Within r2SCAN+rVV10, arsenopyrite-type FeAsSe(010) (no spin) is found to have a surface formation energy of 1.41 J/m^2. Within DFT-LDA, PtPaSe (space group P4/nmm, No. 129) is found to have a mass per unit volume of 13.66 g/cc, a signed distance to the hull of all other phases (positive above) of 16 meV atom⁻¹ and a total DOS at the Fermi energy of 1.38 per eV per atom.